First-principles data

Crystal & System & Theory & Mean length of the stretching bonds [Å] & Cartesian force constant between the bond's two atoms (along the bond) [eV/Å²] & Share of the named motion in the band [%] \\
\hline
α-cristobalite SiO2(101) with 4.9 single silanols per nm² & band of the Hf-O stretch of OH bonded to Hf (mixed with the bend of OH bonded to Hf; one mode per cell) at the reacting site before the step O-HfCl(OH)2* + H2O → O-Hf(OH)3* + HCl (earlier: HfCl4 binds at O-H and loses Cl as HCl, then H2O replaces the grafted group's Cl with OH, releasing HCl (twice)), 1.6 nm² cell & r2SCAN+rVV10 & 1.970 & 18.7 & 70 \\